Calculated properties

zinc-blende GaAs (space group F-43m), Ga on the As site adjacent to a Zn dopant on a Ga site, defect charge of -1 / r2SCAN (remark: such values missed their lab check, which had only other elements; one k-point can split like atoms by about 0.3 eV) / initial-state ΔBE(Ga 2p) vs. defect-free crystal (single atom at r = 1.5 Å from defect center): -1.03 eV / initial-state Ga 2p core-level binding-energy shift relative to the perfect crystal, averaged over 3 atoms 3.1 Å from the defect center: -0.82 eV / initial-state Ga 2p core-level binding-energy shift relative to the perfect crystal, averaged over 2 atoms 4.2 Å from the defect center: -0.26 eV / initial-state Ga 2p core-level binding-energy shift relative to the perfect crystal, averaged over 3 atoms 5.0 Å from the defect center: -0.12 eV
wurtzite GaN (space group P63mc), Mg on Ga's site next to interstitial Be, charge +1 / r2SCAN (remark: such values missed their lab check, which had only other elements) / initial-state Ga 2p core-level binding energy shift relative to the pristine crystal, averaged over 2 atoms at 2.8 Å from the defect center (lower value of 2 inequivalent site types at that distance): 0.58 eV / mean Ga 2p BE shift vs. defect-free bulk in the initial-state approximation (2 atoms 2.8 Å from the defect centre, higher-valued of 2 groups at this distance): 0.88 eV / initial-state Ga 2p core-level binding-energy shift relative to the perfect crystal, averaged over 2 atoms 3.2 Å from the defect center: 0.67 eV / initial-state ΔBE(Ga 2p) vs. defect-free crystal (single atom at r = 3.7 Å from defect center): 0.65 eV / initial-state Ga 2p core-level binding-energy shift relative to the perfect crystal, averaged over 2 atoms 3.9 Å from the defect center: 0.11 eV / initial-state ΔBE(Ga 2p) vs. defect-free crystal (single atom at r = 4.0 Å from defect center): 0.13 eV